Computed values

α-Al2O3, Os on the Al site, charge +3, spin 1, about C1 symmetry, nucleus: O with 1 Os at 1.90 Å and 3 Al at 1.91 to 2.10 Å, 1.9 Å from the atom with the most spin by HSE06 → isotropic ¹⁷O hyperfine coupling a -7.19 MHz, axial ¹⁷O hyperfine coupling b (A∥ = a + 2b) 8.30 MHz, quadrupole coupling eQVzz/h of ¹⁷O -3.80 MHz, field-gradient asymmetry η 0.43, net spin on the atom (in its Voronoi cell) 0.189 electrons, net s spin on the atom (in its PAW sphere) 0.003 electrons
initially unpassivated 4H-SiC(11-20) with 18.6 nm⁻² adsorbed Cl, reaction Cl(g) → Cl(surface), in-plane supercell area: 1.07 nm2 by RPBE//r2SCAN+rVV10 (remark: r2SCAN+rVV10 missed its lab check on metals; a rebuilt layer, which a real surface needn't reach) → mean reaction energy (from zero up to this coverage) -2.39 eV
Si-I, S–S defect pair (S_{Si}–S_{Si}), N↑ − N↓ equivalent to 1 μB at q = +1 and 0 μB at q = 0 by r2SCAN (remark: depends on the cell's size; such barriers missed their lab check, and real ones can be far lower) → Marcus capture barrier (electron capture at charge +1) 0.16 eV
Al(CH3)3 on Rh(211) with 5.6 preadsorbed Cl atoms per nm², periodic surface cell of 1.07 square nanometres by RPBE//rev-vdW-DF2 (remark: the same calculation in rev-vdW-DF2 missed its lab check on clean surfaces; a bond is so stretched that an adsorbate may be little more than its pieces; an adsorbed state may be short-lived; it may split as it lands) → adsorption energy (negative if bound) 0.32 eV, change in adsorption energy from the clean surface (positive if weaker) 1.09 eV
(111)-oriented bixbyite Sc2O3 with a clean surface, reaction Sc* + CH3COOH(g) → Sc(CH3COO)* + H* (on O) at a top Sc atom (originally bonded to 5 O), in-plane supercell area: 1.67 nm2 by ωB97M-V//r2SCAN+rVV10 (remark: not checked against measurements; a state may be metastable) → reaction energy of the ligand's uptake -2.49 eV
adlayer of atomic I on Al/Cu-terminated θ-CuAl2(101), periodic surface cell of 1.41 square nanometres by rev-vdW-DF2 (remark: not checked against measurements; the surface itself rearranges) → mean formation energy per adsorbate (5.7 per nm², against I2(g)) -1.63 eV, mean formation energy per adsorbate (7.1 per nm², against I2(g)) -1.44 eV
β-Si3N4(0001) with NH2 and NH coverages of 6.0 and 6.0 nm⁻², etch step (*N)SiF3 + FNO(g) → *N(NO) + SiF4(g) (FNO breaking the last Si-N back bond; once the site has reacted with 2 HF), lateral cell size: 1.50 nm² by transition-state theory on r2SCAN+rVV10 (remark: this method missed its lab check on barriers; a lower path may exist) → log10 of the rate of crossing the barrier in s⁻¹ (from the gas at 1 Torr, per free site, 25 °C) 1.9, log10 of the rate of crossing the barrier in s⁻¹ (from the gas at 1 Torr, per free site, 250 °C) 1.3, log10 of the rate of crossing the barrier in s⁻¹ (from the gas at 1 Torr, per free site, 600 °C) 1.2, log10 of the rate constant of crossing the barrier in s⁻¹ (from the adsorbed state, 25 °C) 3.7, log10 of the rate constant of crossing the barrier in s⁻¹ (from the adsorbed state, 250 °C) 7.0, log10 of the rate constant of crossing the barrier in s⁻¹ (from the adsorbed state, 600 °C) 8.8
α-cristobalite SiO2(101) with 4.9 single silanols per nm², reaction O-VO(OiPr)2* + H2O + H2O → O-VO(OH)(OiPr)* + iPrOH + H2O (co-reactant's ligand exchange; following O-H* + VO(OiPr)3 → O-VO(OiPr)2* + iPrOH; the grafted V is bonded to one O of the surface), 1.63 nm² cell by transition-state theory on ωB97M-V//r2SCAN+rVV10 (remark: r2SCAN+rVV10 missed its lab check on barriers; a higher saddle may lie on the way; the products lie above the transition state) → log10 of the rate constant of crossing the barrier in s⁻¹ (from the adsorbed state, 100 °C) 0.0, log10 of the rate constant of crossing the barrier in s⁻¹ (from the adsorbed state, 200 °C) 2.4, log10 of the rate constant of crossing the barrier in s⁻¹ (from the adsorbed state, 300 °C) 3.9, log10 of the rate constant of crossing the barrier in s⁻¹ (from the adsorbed state, 400 °C) 4.9
polar o-Hf0.5Zr0.5O2 co-doped with cation-site Al (6.25%) and anion-site H (3.12%), no applied stress, one SQS realization with cell contents Hf15Zr15Al2O62H2 by r2SCAN (remark: not checked against measurements) → calculated band gap (counting any defect levels) 4.5 eV
first transition state in the aqueous oxidation of the Ge-Si bond of Ge(OH)3-SiH3 (a cluster model of SiGe) by peracetic acid with HF, 3 further explicit waters, etchant at 1 mol/L, its parts already together, multistep oxidation; at this point: Ge-F forms by ωB97M-V/SMD//B3LYP-D4 → Ge-Si Wiberg bond order (bond to the leaving group) 0.92, intrinsic atomic orbital charge on the central Ge 1.30 e, intrinsic atomic orbital charge on the leaving Si 0.46 e, Ge-F Wiberg bond order (forming bond) 0.15
a single Au adatom on Cu(110) under 1.5% of biaxial tension by r2SCAN+rVV10 (remark: this method missed its lab check on metal adatoms) → adsorption energy from the free atom (negative if bound) -4.065 eV
A-La2O3, Si on the La site, charge -1, Cs symmetry, atom: the defect's Si, with 3 O as neighbours by r2SCAN (remark: the structure may be metastable in r2SCAN) → on-site force constant (stiffest axis, with all other atoms held) 23.5 eV/Å², on-site force constant (middle axis, with all other atoms held) 21.8 eV/Å², on-site force constant (softest axis, with all other atoms held) 13.3 eV/Å²
monoclinic HfO2 in P2_1/c, No. 14, Ba–Cu defect pair (Ba_{Hf}–Cu_{i}), charge +1, spin 1, about C1 symmetry, nucleus: Hf with 7 O at 2.03 to 2.37 Å, 3.35 Å from the atom with the most spin by HSE06 (remark: hardly checked against measurements for such a metal; the isotropic part lacks core polarization) → isotropic ¹⁷⁷Hf hyperfine coupling a -11.7 MHz, axial ¹⁷⁷Hf hyperfine coupling b (A∥ = a + 2b) 0.30 MHz
zinc-blende InP in F-43m, Rh on In's site, net spin 0 μB at charge +2 and 1 μB at charge +1 by HSE06 (remark: from an extrapolated curve; such barriers missed their lab check, and real ones can be far lower) → classical capture barrier from the configuration-coordinate curves (electron capture at charge +2) 1.23 eV
a-InGaZnO4 at a low density of 5.53 g/cm³, O atom (bonded to 2 In and 1 Zn; 3.62 Å from the defect) at interstitial H (charge +1; as a hydroxyl; nearest metals Ga at 2.3 Å, Zn at 2.3 Å, Zn at 2.7 Å, Ga at 2.8 Å and In at 3.0 Å) by LAK on r2SCAN geometries (remark: such values missed their lab check; a learned potential made the glass) → quadrupole coupling C_Q of ¹⁷O 5.39 MHz
a-InGaO (In:Ga = 1:1), O atom (bonded to 2 In and 1 Ga; 1.80 Å from the defect) at interstitial H (charge +1; as a hydroxyl; nearest metals In at 2.7 Å, In at 2.7 Å, In at 2.8 Å, Ga at 3.0 Å and Ga at 3.4 Å) by r2SCAN (remark: not checked against measurements; a learned potential made the glass; without the cell's charged background, about 0.2 eV higher per unit of positive charge; with the core hole its sign may differ) → initial-state O 1s binding-energy shift (relative to its element's mean in the defect-free film) 0.29 eV, initial-state O 1s binding-energy shift (relative to the same atom without the defect) 0.56 eV
rock-salt CaO with 1 Sr for Ca in 16 formula units, stress-free, space group Im-3m, pseudocubic axes a ≤ b ≤ c by PBEsol (remark: the same calculation in r2SCAN+rVV10 missed its lab check) → soft-mode frequency along a 255 cm-1, soft-mode frequency along b 255 cm-1, soft-mode frequency along c 255 cm-1, soft-mode share of the ionic permittivity along a 0.86, soft-mode share of the ionic permittivity along b 0.86, soft-mode share of the ionic permittivity along c 0.86
In-Ga-Zn oxide (amorphous, 2:1:1 metal atomic ratio), O atom (bonded to 3 In; 3.98 Å from the defect) at interstitial H (charge +1; as a hydroxyl; nearest metals In at 2.5 Å, In at 2.5 Å, Ga at 2.5 Å, Ga at 2.5 Å and In at 2.9 Å) by r2SCAN (remark: such values missed their lab check; a learned potential made the glass; the sign means little, as η is near 1) → quadrupole coupling C_Q of ¹⁷O -3.00 MHz, field-gradient asymmetry η 0.98
clean InAs(001)-β2(2×4), reaction Ga(C2H5)3(g) → Ga(C2H5)2* + C2H5* (dissociative adsorption; Ga(C2H5)2 goes to the As atom and C2H5 to the In atom) at a threefold atom at the trench's edge and the dimer atom that it bears (bare In and bare As), 2.96 nm² cell by rev-vdW-DF2//r2SCAN+rVV10 (remark: not checked against measurements) → adsorption energy before reaction (negative if bound) -0.76 eV, reaction energy (from the separated reactants to the product) -1.12 eV
first transition state in the aqueous cleavage of the Ge-N bond of GeF3-NH2 (a cluster model of the oxidised surface of a nitride of Ge) by OH⁻, 3 further explicit waters, etchant at 1 mol/L, associative path; at this point: Ge-O forms and H transfer by ωB97M-V/SMD//B3LYP-D4 → Ge-N Wiberg bond order (bond to the leaving group) 0.97, intrinsic atomic orbital charge on the central Ge 1.90 e, intrinsic atomic orbital charge on the leaving N -0.98 e
a-InGaO (In:Ga = 2:1), 48 In atoms, pristine structure from quench run 7 by HSE06 on r2SCAN geometries (remark: such values missed their lab check, which had only other elements; a learned potential made the glass) → mean size of the quadrupole coupling C_Q of ¹¹⁵In (over all) 217 MHz, mean size of the quadrupole coupling C_Q of ¹¹⁵In (over the 13 bonded to 5 O) 211 MHz, mean size of the quadrupole coupling C_Q of ¹¹⁵In (over the 32 bonded to 6 O) 224 MHz
amorphous In-Zn oxide (In:Zn = 5:1), O atom (bonded to 1 In and 3 Zn; 2.61 Å from the defect) at an O vacancy holding one H (charge -1; as H on metal; the missing O was bonded to 3 In; nearest metals In at 1.9 Å, In at 2.0 Å, In at 3.4 Å, In at 3.5 Å and Zn at 3.5 Å) by HSE06 on r2SCAN geometries (remark: such values missed their lab check; a learned potential made the glass; it may ionize in a larger cell; metals trap two of the electrons, and in HSE06 such forms are almost never as stable as charge +1) → quadrupole coupling C_Q of ¹⁷O -2.65 MHz
NbOI2-type NbOFCl monolayer, Cl/F bridge-ordered, metals dimerized across Cl, in a form with the cell's two metals shifted opposite ways, on the polar form's lattice by PBEsol (remark: not checked against measurements) → energy relative to the polar form -4.33 meV per 8-atom cell
hexagonal NbSi2 in P6_222, No. 180, Mo_{i} diffusion by r2SCAN → Bader charge of Mo (in the lowest state) -0.14 e, magnetic moment of Mo (in the lowest state) 0 μB, relaxation volume (in the lowest state) 20.0 Å³, shortest Mo-Si distance (in the lowest state) 2.34 Å, shortest Mo-Nb distance (in the lowest state) 2.56 Å
perovskite-type BaTiO3 containing 4 K on Ba sites and 4 Ta on Ti sites per 8 formula units, single SQS, fully relaxed, space group Cc, pseudocubic a ≤ b ≤ c by r2SCAN+rVV10 (remark: not checked against measurements; the cell is polar, so this may be a frozen ferroelectric's response; includes local shifts around the defects) → ionic polarization from formal charges 12.1 μC/cm²
amorphous silicon oxycarbide with 9% C and no H (modelled as Si42C10O64), reaction Si-O + CH3OH → Si-OCH3 + H-O of one molecule with one Si-O bond, at one 1.67 Å bond picked as typical, with the attacked Si bonded to 3 O and 1 C, and the leaving O to 2 Si at an angle of 131° to the bond by PBE0-D3(BJ) on r2SCAN+rVV10 geometries (remark: barely checked against measurements; the glass is a bond-switching model; other bonds change too; probably about 0.2 eV too low, to judge by coupled cluster on molecules; includes the molecule's move from another atom, where it may react more easily) → activation barrier (from the molecule's lowest state beside the bond) 2.37 eV
a-InGaO (In:Ga = 1:2), O atom (bonded to 1 In and 2 Ga; 3.81 Å from the defect) at an O vacancy (charge +2; the missing O was bonded to 1 In and 2 Ga; nearest metals Ga at 2.0 Å, Ga at 2.1 Å, In at 2.2 Å, Ga at 3.3 Å and Ga at 3.5 Å) by HSE06 on r2SCAN geometries (remark: such values missed their lab check; a learned potential made the glass) → quadrupole coupling C_Q of ¹⁷O 5.06 MHz
cubic TaC in Fm-3m, No. 225, shear plane (111), shear direction [11-2], remaining stresses zero by r2SCAN (remark: past the first instability in r2SCAN) → strain energy (at 35% shear strain) 800.2 meV/atom, strain energy (at 38.5% shear strain) 926.3 meV/atom, strain energy (at 42% shear strain) 1060.4 meV/atom, strain energy (at 45.5% shear strain) 1200.5 meV/atom, strain energy (at 49% shear strain) 1342.0 meV/atom, strain energy (at 52.5% shear strain) 1489.5 meV/atom
the reaction AlH(CH3)2* → AlH(CH3)* + CH3* on Al-terminated Al3Ti(110) precovered with 15.0 F per nm², 1.4 nm² cell by optB88-vdW//rev-vdW-DF2 (remark: the same calculation in rev-vdW-DF2 missed its lab check on clean surfaces' barriers; the layer has a lower arrangement that the search missed; the barrier may be too high, as the path starts above the reactants' lowest state; the saddle has no imaginary mode on a rigid slab; the surface itself rearranges; the layer rearranges into a higher form than its reference, and a lower one may exist; may include a further rebuilding of the surface; the saddle is mainly another motion than the bond's breaking; it binds differently on the clean surface; the clean surface's value is doubtful) → energy of the transition state less that on the clean surface, both relative to the gas 1.91 eV
an extra Ni atom in porous organosilicate glass (SiCOH) with two methyl groups to three Si, charge +1, Fermi level at mid-gap, mean over cells' lowest sites by HSE06 on r2SCAN geometries (remark: not checked against measurements; the glass is a bond-switching model) → solution energy (against a free Ni atom) -1.88 eV
antiparallel bilayer of H-WTe2 on HfS2 sliding from AbC AcA to AbC BaB stacking, stacking notation starts at the bottom, capitals mark anions, common in-plane lattice imposed on the layers by r2SCAN+rVV10 (remark: not checked against measurements; rough, as the gap is nearly or fully closed) → change in the electrostatic potential step (vacuum above minus below) 1.2 mV, switchable 2D polarization (half the magnitude of the change in the vertical dipole per area) 0.005 pC/m, interlayer binding energy (in AbC AcA stacking) 20.00 meV/Å², sliding barrier (out of AbC AcA stacking) 29.76 meV per unit cell, sliding barrier per area (out of AbC AcA stacking) 2.678 meV/Å², sliding barrier (out of AbC BaB stacking) 3.00 meV per unit cell
reaction Mo((CH3)3CN)2Cl* + Al(CH3)3Cl* → Mo((CH3)3CN)2(CH3)Cl* + Al(CH3)2Cl* on Mo(110) by harmonic transition-state theory on optB88-vdW//rev-vdW-DF2 (remark: the same calculation in rev-vdW-DF2 missed its lab check on barriers; a ligand is bound by another atom than usual; the path may rise further; only an estimate, as no saddle converged; further bonds break past the saddle) → log10 of the backward rate constant in s⁻¹ (300 °C, per site at unit coverages) 1.8